Calculated properties

rhombohedral LiIrSe₂ (R3̄m), biaxially strained by -3% in the (112̄0) plane by revPBE0 → computed minimum vertical band gap 2.422 eV
K$_{3}$RbGe$_{2}$As$_{4}$ (No. 8), +2% [100] uniaxial strain, lateral dimensions fixed by HSE06 → computed minimum vertical band gap 1.812 eV
tetragonal scheelite LuNbO$_{4}$, (001) plane strained biaxially by +1% by optB88-vdW → computed minimum vertical band gap 3.812 eV
B4 MgSe, +1.5% [11-20] uniaxial strain, lateral dimensions fixed by PBEsol → computed minimum vertical band gap 2.426 eV [lab value: unstrained MgSe (zinc blende, F-43m): band gap = 4.05 eV (300 K)]
GaAlB$_{2}$N$_{4}$ (No. 160), biaxially strained by +2% in the (0001) plane, cell otherwise fixed by mBJ → computed minimum vertical band gap 4.388 eV
Cs$_{2}$SiGeH$_{6}$ (No. 6) by r2SCANh+SOC → computed minimum vertical band gap 3.174 eV
BeZnS$_{2}$ (No. 31) by HSE06 → computed minimum vertical band gap 3.909 eV
chalcopyrite ZnGeAs2 (I-42d) by mBEEF → computed minimum vertical band gap 0.531 eV [lab value: band gap = 1.15 eV (chalcopyrite, 300 K)]
BeO (P42/mnm) by HSE06 → computed minimum vertical band gap 9.180 eV [lab value: BeO (P63mc): band gap = 10.6 eV]
KScTe$_{2}$ (No. 194), with the lattice vectors of RbScTe$_{2}$ by r²SCAN → computed minimum vertical band gap 1.636 eV
InSbTe$_{3}$ (No. 36) by r2SCAN+D3(BJ) → computed minimum vertical band gap 0.944 eV
KNa2Au3SbP (R3m) by HSE06 → computed minimum vertical band gap 1.034 eV
ZnGa2SeSTe2 (P1), -3% biaxial strain in the (100) plane, other dimensions held by DD-PBE0 → computed minimum vertical band gap 2.155 eV
InGa$_{3}$P$_{4}$ (No. 156) by HSE06 → computed minimum vertical band gap 1.669 eV
Sr$_{2}$LaNbO$_{6}$ (No. 12) by vdW-DF-cx → computed minimum vertical band gap 3.379 eV
rocksalt KCl, with the lattice vectors of TlCl by PBE0 → computed minimum vertical band gap 7.191 eV [lab value: unstrained KCl (rock-salt, Fm-3m): band gap = 8.5 eV (approximate)]